Calculated properties

compound & case & functional & remark & result \\
\hline
HfCl4 adsorbed on a free monolayer of WSe2 & coverage 0.66 per nm², intact & RPBE-D3//r2SCAN+rVV10 & not checked against measurements & adsorption energy E$_{ads}$ (negative = exothermic) -0.54 eV \\
atomic F adsorbed on Pt(111), with a quarter layer of O in fcc hollows (2×2) & coverage of 0.94 × 10¹⁴ cm⁻² & vdW-DF2 & not checked against measurements & adsorption energy E$_{ads}$ (negative = exothermic) -2.90 eV; adsorption energy with respect to 1/2 F$_2$(g) -1.99 eV \\